First-principles data

rev-vdW-DF2 predicts that the transfer of one hydrogen atom from CH$_{3}$CH(CH$_{3}$)OH* to the surface, leaving CH$_{3}$C(CH$_{3}$)OH*, on Ir(111) initially covered with 1.9 EtCp groups/nm² (surface cell area 1.61 nm²) has a C-H distance in the transition state (breaking bond) of 1.63 Å, a magnitude of the transition state's imaginary frequency (rigid slab) of 801 cm-1, a net Bader charge on the adsorbate in the transition state of 0.05 e and a zero-point correction to the forward barrier of -0.18 eV.